With HSE06 on r²SCAN geometries, we obtain for an In atom (bonded to 5 O; 2.85 Å from the defect) at interstitial H (charge +1; as a hydroxyl; nearest metals Zn at 2.4 Å, In at 2.7 Å, In at 2.8 Å, In at 3.0 Å and In at 3.5 Å) in amorphous In-Zn mixed oxide with a molar In-to-Zn ratio of 5:1 (remark: such values missed their lab check, which had only other elements; a learned potential made the glass; the sign means little, as η is near 1) a QCC C_Q for In-115 of -228 MHz. Calculations on an In atom (bonded to 5 O; 2.08 Å from the defect) at an O vacancy (charge +2; the missing O was bonded to 3 In and 1 Ga; nearest metals In at 2.1 Å, Ga at 2.2 Å, In at 2.3 Å, In at 2.6 Å and Ga at 3.4 Å) in amorphous In-Ga oxide (In:Ga = 1:1) with r2SCAN meta-GGA (remark: such values missed their lab check, which had only other elements; a learned potential made the glass) yield a QCC C_Q for In-115 of 291 MHz and a quadrupolar asymmetry parameter η_Q of 0.66. Calculations on an In atom (bonded to 5 O; 2.71 Å from the defect) at interstitial H (charge -1; as a hydroxyl; nearest metals Zn at 2.5 Å, Zn at 2.6 Å, In at 2.7 Å, In at 2.8 Å and In at 2.9 Å) in amorphous In-Zn mixed oxide with a molar In-to-Zn ratio of 2:1 with HSE06 on r²SCAN geometries (remark: such values missed their lab check, which had only other elements; a learned potential made the glass; metals trap two of the electrons, and in HSE06 such forms are almost never as stable as charge +1; includes a lasting rearrangement of the glass) yield a QCC C_Q for In-115 of 186 MHz. With r2SCAN meta-GGA, we obtain for an In atom (bonded to 5 O; to 6 O without the defect; 2.66 Å from the defect) at an O vacancy holding one H (charge +1; as H on metal; the missing O was bonded to 4 In; nearest metals In at 1.9 Å, In at 2.2 Å, In at 2.2 Å, In at 2.7 Å and In at 3.4 Å) in In₂O₃ in the amorphous phase (remark: such values missed their lab check, which had only other elements; a learned potential made the glass) a QCC C_Q for In-115 of 160 MHz and a quadrupolar asymmetry parameter η_Q of 0.31. Calculations on an In atom (bonded to 6 O at 2.08 to 2.36 Å) (the lower in coupling of 2 such) in amorphous In-Ga mixed oxide with a molar In-to-Ga ratio of 2:1 (pristine structure from quench run 4) with r²SCAN with semicore states (remark: such values missed their lab check, which had only other elements; a learned potential made the glass) yield a QCC C_Q for In-115 of -172 MHz. With HSE06 on r²SCAN geometries, we obtain for an In atom (bonded to 5 O; 3.95 Å from the defect) at an O vacancy holding one H (charge +1; as H on metal; the missing O was bonded to 1 In and 2 Ga; nearest metals Ga at 1.8 Å, In at 2.2 Å, Ga at 2.5 Å, Ga at 3.4 Å and Ga at 3.8 Å) in amorphous In-Ga-Zn oxide (In:Ga:Zn = 2:3:1) (remark: such values missed their lab check, which had only other elements; a learned potential made the glass) a QCC C_Q for In-115 of -325 MHz. Calculations on an In atom (bonded to 6 O at 2.05 to 2.26 Å) in a-InGaZnO (In:Ga:Zn = 1:1:2) (pristine structure from quench run 7) with r²SCAN with semicore states (remark: such values missed their lab check, which had only other elements; a learned potential made the glass) yield a QCC C_Q for In-115 of 202 MHz. With HSE06 on r²SCAN geometries, we obtain for an In atom (bonded to 5 O; 3.04 Å from the defect) at interstitial H (charge -1; as a hydroxyl; nearest metals Ga at 2.4 Å, Ga at 2.6 Å, In at 2.6 Å, Ga at 2.7 Å and In at 3.0 Å) in amorphous In-Ga mixed oxide with a molar In-to-Ga ratio of 1:2 (remark: such values missed their lab check, which had only other elements; a learned potential made the glass; metals trap two of the electrons, and in HSE06 such forms are almost never as stable as charge +1; the sign means little, as η is near 1) a QCC C_Q for In-115 of -355 MHz. Calculations on an In atom (bonded to 6 O; 2.79 Å from the defect) at interstitial H (charge +1; as a hydroxyl; nearest metals Ga at 2.6 Å, In at 2.6 Å, In at 2.8 Å, In at 3.0 Å and In at 3.3 Å) in a-InGaZnO (In:Ga:Zn = 4:1:1) with r2SCAN meta-GGA (remark: such values missed their lab check, which had only other elements; a learned potential made the glass; the structure isn't a minimum in HSE06; includes a lasting rearrangement of the glass) yield a QCC C_Q for In-115 of -162 MHz and a quadrupolar asymmetry parameter η_Q of 0.50. Calculations on an In atom (bonded to 5 O at 2.06 to 2.28 Å) in amorphous In-Ga-Zn oxide (In:Ga:Zn = 2:1:3) (defect-free, quenched sample 4) with LAK on r²SCAN geometries (remark: such values missed their lab check, which had only other elements; a learned potential made the glass) yield a QCC C_Q for In-115 of -136 MHz. With r2SCAN meta-GGA, we obtain for an In atom (bonded to 5 O and 1 H; to 6 O without the defect; 2.08 Å from the defect) at an O vacancy holding two H (charge 0; as two H on metals; the missing O was bonded to 2 In and 2 Zn; nearest metals Zn at 2.0 Å, In at 2.1 Å, Zn at 2.5 Å, In at 2.7 Å and In at 3.4 Å) in amorphous In-Zn oxide (In:Zn = 1:1) (remark: such values missed their lab check, which had only other elements; a learned potential made the glass; the structure isn't a minimum in HSE06) a QCC C_Q for In-115 of 211 MHz and a quadrupolar asymmetry parameter η_Q of 0.54. With r2SCAN meta-GGA, we obtain for an In atom (bonded to 6 O; 3.83 Å from the defect) at interstitial H (charge -1; as H on metal; nearest metals Zn at 1.7 Å, In at 1.9 Å, Zn at 2.2 Å, Zn at 3.3 Å and In at 3.5 Å) in amorphous In-Ga-Zn oxide (In:Ga:Zn = 5:1:6) (remark: such values missed their lab check, which had only other elements; a learned potential made the glass; usually not the lowest form at this charge) a QCC C_Q for In-115 of -203 MHz and a quadrupolar asymmetry parameter η_Q of 0.58. With LAK on r²SCAN geometries, we obtain for an In atom (bonded to 5 O at 2.06 to 2.20 Å) in a-InGaZnO (In:Ga:Zn = 5:1:3) (pristine structure from quench run 5) (remark: such values missed their lab check, which had only other elements; a learned potential made the glass) a QCC C_Q for In-115 of 296 MHz. With LAK on r²SCAN geometries, we obtain for an In atom (bonded to 6 O; 3.75 Å from the defect) at an O vacancy holding two H (charge 0; as two H on metals; the missing O was bonded to 2 In, 1 Ga and 1 Zn; nearest metals In at 2.0 Å, In at 2.2 Å, Ga at 2.3 Å, Zn at 2.8 Å and Ga at 3.3 Å) in a-InGaZnO (In:Ga:Zn = 3:1:2) (remark: such values missed their lab check, which had only other elements; a learned potential made the glass; includes a lasting rearrangement of the glass) a QCC C_Q for In-115 of 351 MHz. With LAK on r²SCAN geometries, we obtain for an In atom (bonded to 6 O; 2.93 Å from the defect) at an O vacancy with one H 2.3 Å away (charge -1; as H on metal; the missing O was bonded to 1 In and 2 Ga; the metals nearest to the vacant site are Ga at 1.5 Å, Zn at 1.6 Å, Zn at 2.3 Å, Ga at 2.5 Å and Ga at 3.0 Å) in InGaZnO₄ in the amorphous phase (remark: such values missed their lab check, which had only other elements; a learned potential made the glass; metals trap two of the electrons, and in HSE06 such forms are almost never as stable as charge +1; the sign means little, as η is near 1) a QCC C_Q for In-115 of 148 MHz. With LAK on r²SCAN geometries, we obtain for an In atom (bonded to 5 O; 2.69 Å from the defect) at interstitial H (charge -1; as a hydroxyl; nearest metals Zn at 2.6 Å, In at 2.7 Å, In at 3.0 Å, In at 3.1 Å and In at 3.1 Å) in amorphous In-Ga-Zn oxide (In:Ga:Zn = 2:1:1) (remark: such values missed their lab check, which had only other elements; a learned potential made the glass; metals trap two of the electrons, and in HSE06 such forms are almost never as stable as charge +1; includes a lasting rearrangement of the glass; the sign means little, as η is near 1) a QCC C_Q for In-115 of -205 MHz. Calculations on an In atom (with a share of the trapped electrons; neighbours O at 2.16, 2.17 and 2.21 Å; nearest metal Zn at 2.77 Å; 1.7 Å from the defect) at an O vacancy (charge 0; the missing O was bonded to 2 In and 2 Zn; nearest metals In at 1.7 Å, Zn at 1.9 Å, Zn at 2.1 Å, In at 2.9 Å and Zn at 3.2 Å) in amorphous In-Zn mixed oxide with a molar In-to-Zn ratio of 1:5 with r2SCAN meta-GGA (remark: such values missed their lab check, which had only other elements; a learned potential made the glass; it may ionize in a larger cell) yield a QCC C_Q for In-115 of 331 MHz and a quadrupolar asymmetry parameter η_Q of 0.34. Calculations on an In atom (bonded to 5 O; to 6 O without the defect; 2.50 Å from the defect) at an O vacancy holding one H (charge +1; as H on metal; the missing O was bonded to 2 In and 2 Zn; nearest metals Zn at 2.0 Å, In at 2.1 Å, Zn at 2.1 Å, In at 2.5 Å and Zn at 2.9 Å) in amorphous In-Zn mixed oxide with a molar In-to-Zn ratio of 1:2 with r2SCAN meta-GGA (remark: such values missed their lab check, which had only other elements; a learned potential made the glass) yield a QCC C_Q for In-115 of 264 MHz and a quadrupolar asymmetry parameter η_Q of 0.45. Calculations on an In atom (bonded to 6 O; to 5 O without the defect; 2.98 Å from the defect) at interstitial H (charge -1; as a hydroxyl; nearest metals In at 2.5 Å, Ga at 2.6 Å, Ga at 2.6 Å, In at 3.0 Å and Ga at 3.2 Å) in amorphous In-Ga mixed oxide with a molar In-to-Ga ratio of 1:5 with LAK on r²SCAN geometries (remark: such values missed their lab check, which had only other elements; a learned potential made the glass; metals trap two of the electrons, and in HSE06 such forms are almost never as stable as charge +1) yield a QCC C_Q for In-115 of 135 MHz. With r²SCAN with semicore states, we obtain for an In atom (bonded to 6 O at 2.08 to 2.49 Å) in amorphous In-Ga-Zn oxide (In:Ga:Zn = 1:2:1) (defect-free, quenched sample 7) (remark: such values missed their lab check, which had only other elements; a learned potential made the glass; the sign means little, as η is near 1) a QCC C_Q for In-115 of 344 MHz. Calculations on an In atom (bonded to 5 O; 3.76 Å from the defect) at an O vacancy (charge +2; the missing O was bonded to 2 In and 1 Ga; nearest metals Ga at 2.1 Å, In at 2.2 Å, In at 2.3 Å, In at 3.2 Å and Zn at 3.3 Å) in a-InGaZnO (In:Ga:Zn = 3:1:1) with LAK on r²SCAN geometries (remark: such values missed their lab check, which had only other elements; a learned potential made the glass; includes a lasting rearrangement of the glass) yield a QCC C_Q for In-115 of -293 MHz. With HSE06 on r²SCAN geometries, we obtain for an In atom (bonded to 5 O; 3.58 Å from the defect) at an O vacancy with one H 3.3 Å away (charge -1; as H on metal; the missing O was bonded to 2 Ga and 1 Zn; the metals nearest to the vacant site are Ga at 1.6 Å, In at 2.0 Å, Ga at 2.2 Å, Zn at 3.3 Å and In at 3.7 Å) in a-InGaZnO (In:Ga:Zn = 10:1:1) (remark: such values missed their lab check, which had only other elements; a learned potential made the glass; it may ionize in a larger cell; metals trap two of the electrons, and in HSE06 such forms are almost never as stable as charge +1; includes a lasting rearrangement of the glass) a QCC C_Q for In-115 of 95 MHz. With r²SCAN with semicore states, we obtain for an In atom (bonded to 5 O at 2.07 to 2.30 Å) (the 2nd highest in coupling of 3 such) in a-InGaZnO (In:Ga:Zn = 3:2:1) (pristine structure from quench run 3) (remark: such values missed their lab check, which had only other elements; a learned potential made the glass) a QCC C_Q for In-115 of -174 MHz. With r²SCAN with semicore states, we obtain for an In atom (bonded to 6 O at 2.04 to 2.24 Å) in a-InGaZnO (In:Ga:Zn = 2:1:2) (pristine structure from quench run 6) (remark: such values missed their lab check, which had only other elements; a learned potential made the glass) a QCC C_Q for In-115 of -221 MHz. With LAK on r²SCAN geometries, we obtain for an In atom (bonded to 5 O at 2.01 to 2.34 Å) in amorphous In-Ga mixed oxide with a molar In-to-Ga ratio of 3:1 (pristine structure from quench run 5) (remark: such values missed their lab check, which had only other elements; a learned potential made the glass) a QCC C_Q for In-115 of -338 MHz. With LAK on r²SCAN geometries, we obtain for an In atom (bonded to 5 O; to 6 O without the defect; 2.58 Å from the defect) at an O vacancy (charge +2; the missing O was bonded to 4 In; nearest metals In at 2.3 Å, In at 2.5 Å, In at 2.6 Å, Zn at 3.2 Å and In at 3.4 Å) in a-InGaZnO (In:Ga:Zn = 4:2:3) (remark: such values missed their lab check, which had only other elements; a learned potential made the glass) a QCC C_Q for In-115 of 266 MHz.